First-principles data

bare Ir(111), reaction RuO4 → RuO3* + O* (dissociative adsorption), 1.02 nm² cell
functional: r2SCAN+rVV10
d(Ru–O) at the TS (bond cleaved): 1.91 angstrom
lower bound on the imaginary frequency of the transition state: 56 cm-1